Simulation summary

- cyclo[CH2CH2CH2CH2CH2CH2CHCH] adsorbed on Al-terminated θ-CuAl2(001): rev-vdW-DF2 nearest surface Al distance from adsorbate C 2.02 Å, longest C–C bond in the adsorbed species 1.55 Å
- C2H4 on the Al-terminated (100) surface of RuAl: rev-vdW-DF2 nearest surface Al distance from adsorbate C 2.03 Å, length of the longest C-H bond within the adsorbed species 1.11 Å, d(C–C) in the adsorbate 1.56 Å